First-principles data

crystal	space group	system	functional	remark	top zone-centre optical mode [cm-1]
NiPt2Ru	#123	-3.6% uniaxial deformation along [110]	DFT-PBEsol	without LO-TO splitting	239
K3As5O9	#157	-	DFT-PBEsol	without LO-TO splitting	836